crystal	space group	system	functional	result	expt.
NaMgCl3	R3c	-	r2SCAN+rVV10	density ρ 2.33 g/cc; E_compound − E_competing phases 25 meV atom⁻¹; atomisation energy per atom 3.55 eV per atom	-
La2In2Te	P63/mmc, #194	-	r2SCAN+rVV10	density ρ 6.59 g/cc; E_compound − E_competing phases -1 meV atom⁻¹; atomisation energy per atom 4.39 eV per atom; electronic DOS g(EF) 0.15 per eV per atom	-
NaTh2N3	Immm	-	DFT (PBEsol)	density ρ 8.76 g/cc	-
CsFe2As2	I4/mmm, #139	-	DFT (PBEsol)	density ρ 6.27 g/cc; electronic DOS g(EF) 0.51 per eV per atom	-
CaMnZnP2	P21/m	-	r2SCAN meta-GGA	density ρ 3.84 g/cc; E_compound − E_competing phases 0 meV atom⁻¹; atomisation energy per atom 3.63 eV per atom	-
Mg5NiB2	I4/mcm, #140	no spin	r2SCAN meta-GGA	density ρ 2.77 g/cc; atomisation energy per atom 3.14 eV per atom; electronic DOS g(EF) 0.261 per eV per atom	-
NaZn2ScS4	P-3m1, #164	-	r2SCAN meta-GGA	density ρ 3.41 g/cc; E_compound − E_competing phases 20 meV atom⁻¹; atomisation energy per atom 3.96 eV per atom	-
Cu3NbSe2S2	P-42m, #111	-	r2SCAN+rVV10	density ρ 4.98 g/cc; E_compound − E_competing phases 1 meV atom⁻¹; atomisation energy per atom 4.48 eV per atom	-
MgRhSi	Pnma	-	DFT (PBEsol)	density ρ 5.67 g/cc; electronic DOS g(EF) 0.38 per eV per atom	-
Li4H	R-3m, #166	-	r2SCAN meta-GGA	density ρ 0.63 g/cc; E_compound − E_competing phases 42 meV atom⁻¹; atomisation energy per atom 1.87 eV per atom; electronic DOS g(EF) 0.26 per eV per atom	-
PbTeF6	Fdd2	-	r2SCAN meta-GGA	density ρ 6.14 g/cc; E_compound − E_competing phases 9 meV atom⁻¹; atomisation energy per atom 3.68 eV per atom	PbTeF6 (phase not stated): density 6.04 g/cm³ (powder, monoclinic, calculated from lattice parameters)
Na2PtAs2	P4/mbm, #127	-	r2SCAN meta-GGA	density ρ 6.54 g/cc; atomisation energy per atom 3.31 eV per atom; electronic DOS g(EF) 0.232 per eV per atom	-